Computed values

| crystal | symmetry | system | theory | remark | result |
|---|---|---|---|---|---|
| strontium zinc niobate (Sr3ZnNb2O9) | P-3m1 | (10-11) face, terminated by half a plane of ZnO2, with SrO beneath | r2SCAN meta-GGA | - | Zn surface-atom displacement along the outward normal, referenced to the slab center -0.55 Å |
| BaAs2 (barium arsenide) | Pc | (0 0 1) face, Ba-terminated, with BaAs beneath | r²SCAN+rVV10 | - | work function 3.08 eV |
| LaCuOS | P4/nmm | neutral S vacancy, S-rich | r2SCAN meta-GGA | - | formation energy 3.06 eV |
| WC-type molybdenum mononitride | - | dilute Ir solute | r2SCAN meta-GGA | it replaces Mo | dissolution energy at saturation 3.46 eV; ΔV on adding the solute 3.4 Å³ per solute atom |
| Ag2Zn3F8 (silver zinc fluoride) | C2/m | H interstitial | HSE06 hybrid DFT | - | ε(+1/-1) − Ev 3.18 eV; Ec − ε(+1/-1) 0.41 eV |
| KNaSmTaO5 | P4/nmm | substitutional Ti impurity at the Ta site | DD-RSH-CAM | further charges may be stable; 4f levels left out | ε(+1/-1) − Ev 2.50 eV; Ec − ε(+1/-1) 4.41 eV |
| Na5Pr4Si4O16F | I-4 | F on O's site, site 8g at 0.2 0.77 0.05 | HSE06 hybrid DFT | 4f levels left out | ε(+1/-1) − Ev 5.06 eV; Ec − ε(+1/-1) 1.18 eV |
| SrYF5 (strontium yttrium fluoride) | C2/c | substitutional Mn impurity at the Y site, growth conditions giving the lowest defect formation energy | r²SCAN with HSE06 band edges | - | formation energy (EF = Eg/2) 0.14 eV |
| rock-salt CaO | Fm-3m | Ce on Ca's site | r²SCAN with HSE06 band edges | further charges may be stable | FWHM at 300 K of the luminescence from hole capture by a centre of charge +1 0.61 eV |
| beta-Ga2O3 | C2/m | C on O's site next to Zr on Ga's site | HSE06 hybrid DFT | shallow levels aren't counted | lowest stable charge state q_min -1 e |
| strontium orthogermanate (Sr2GeO4) | Pna2_1 | substitutional C impurity at the O site, site at 0.14 0.33 0.61, multiplicity 4, Wyckoff letter a | r²SCAN with HSE06 band edges | - | number of unpaired electrons (q = -2) 0.00 |
| titanite-type CaAlSiO4F | - | substitutional B impurity at the Si site | r²SCAN with HSE06 band edges | further charges may be stable | emission FWHM at 300 K for electron capture in charge state 0 0.84 eV |
| Bi12SnO20 | I23 | O vacancy, site 8c at 0.19 0.19 0.19 | r²SCAN with HSE06 band edges | further charges may be stable | FWHM at 300 K of the luminescence from hole capture by a centre of charge 0 0.55 eV |
| Na2CuH3 (sodium copper hydride) | Cmce | substitutional Mg impurity at the Na site, 8f position, fractional coordinates 0, 0.15, 0.57, with the compound's decomposition products as reservoirs | r²SCAN with HSE06 band edges | - | formation energy (EF = Eg/2) 0.87 eV |
| Nb2SeS3 | R-3m | - | r²SCAN+rVV10 | - | exfoliation energy 22.0 meV/Å²; energy of exfoliation 73 meV per atom; interlayer binding energy for an energetically more favourable stacking 24.4 meV/Å²; N(EF) of the monolayer 0.54 per eV per atom; monolayer work function 5.32 eV |
| LaV3O9 (lanthanum vanadium oxide) | P2_1/m | vacancy on the O sublattice, 2e site (0.07, 0.25, 0.35) | HSE06 hybrid DFT | further charges may be stable | ε(+2/+1) − Ev 2.13 eV; Ec − ε(+2/+1) 2.07 eV; ε(+1/0) − Ev 3.52 eV; Ec − ε(+1/0) 0.68 eV |